Calculated properties

bare (110) face of tungsten, reaction Hf(NMe2)4 → C8H23HfN4* + H* (by C-H scission; Hf(NMe2)4 = tetrakis(dimethylamido)hafnium) at a full inhibitor layer of methanesulfonic acid (bound by MeSO3H → CH3SO3* + ½ H2; 6.1 per nm²), less one molecule per cell,, 1.48 nm² surface unit cell, gas-phase pressure of 10 Pa by transition-state theory on r²SCAN+rVV10 (remark: not checked against measurements; a lower path may exist; a product has no bond to the surface, and might desorb; an unconfirmed saddle; the inhibitors move aside, over an unknown barrier; with estimated vibrations) → log10 of the rate constant of the reverse reaction in s⁻¹ at 250 °C 2.6